With r2SCAN+rVV10, we obtain for gaseous AlHF2 a ΔE_dim per dimer, negative when the dimer is bound of -2.13 eV. Calculations on the gas-phase ion-pair formation e⁻ + TaCl4(NHMe) → TaCl4⁻ + NHMe⁺ (rearranged) + e⁻ with B2GP-PLYP-D3(BJ)//ωB97X-D3(BJ) (remark: not checked against measurements; a ground state's spin is unsure) yield a thermochemical threshold at 0 K of 7.81 eV.